{"compound": "Ca₂PdSn₂", "space_group": "C2/m", "method": "r²SCAN", "single-crystal elastic constant C11 [GPa]": 92.3, "single-crystal elastic constant C12 [GPa]": 33.1, "single-crystal elastic constant C13 [GPa]": 40.6, "single-crystal elastic constant C22 [GPa]": 103, "single-crystal elastic constant C23 [GPa]": 42.7, "single-crystal elastic constant C33 [GPa]": 89.4}